rutile TiO2, Al(Ti)–F(O) center, charge -1, spin 1/2, about C1 symmetry, nucleus: Ti with 6 O at 1.92 to 2.00 Å, 3.57 Å from the atom with the most spin, mean of 2 alike | PBEsol on HSE06 geometries (remark: hardly checked against measurements for such a metal; the orbital term is left out, and may be large) | axial ⁴⁷Ti hyperfine coupling b (A∥ = a + 2b) -0.35 MHz